compound & space group & case & theory & remark & formation energy [eV per atom] & measured \\
\hline
Pt2Si3 & P-3m1 & - & AM05 & - & -0.41 & - \\
dipotassium oxide & P4_2/mnm, #136 & - & PBEsol & - & -1.04 & K2O (Fm-3m): formation enthalpy -361.5 kJ/mol (298 K) \\
NdNiAg4In & Pnma, #62 & - & PBE & - & -0.15 & - \\
VMoP2 & P-3m1, #164 & - & PBEsol & - & -0.83 & - \\
MnFe4Pt3 & Pm, #6 & - & BLYP & doubtful: it includes the strain energy of another functional's geometry & -0.04 & - \\
YCrPt6 & P4/mmm, #123 & - & LDA & - & -0.56 & - \\
CsRbK4I6 & C2/m, #12 & - & HSE06 & - & -1.69 & - \\
NiAuSn6 & R-3, #148 & - & HSE06 & - & -0.01 & - \\
ordered HfS0.5Se1.5 & P3m1, #156 & - & PET-OMat-S+D3(BJ) (machine-learned potential) & - & -1.43 & - \\
Co3Ni3Pt2 & Pmmm & - & r2SCAN & doubtful: it includes the strain energy of another functional's geometry & -0.10 & - \\
ordered MoSe1.5Te0.5 & P-1, #2 & P-1 order with 41% unlike pairs & MACE-MPA-0 (machine-learned potential) & doubtful: it includes the strain energy of another functional's geometry & -0.52 & - \\
Sc2O2Se & Immm, #71 & - & LAK & doubtful: it includes the strain energy of another functional's geometry & -3.24 & - \\
TaPt6Ge & P4/mmm, #123 & - & TM & - & -0.46 & - \\
InAlS2 & Cm & - & RPA@r2SCAN & - & -1.06 & - \\
Sr2AuPd3Ga4 & P-4m2, #115 & - & mBEEF & doubtful: it includes the strain energy of another functional's geometry & -0.80 & - \\
RhAgCu2 & Pmm2 & - & PBEsol & - & 0.14 & - \\